First-principles data

When SrW2O6 (Pbcn) is calculated with r²SCAN+U (remark: the magnetic order is undecided), the net magnetic moment is 0.2 μB/atom.
We ran r²SCAN+rVV10 on Pt2HfS6 (P-31m) and found that its net magnetic moment is 0.0 μB/atom.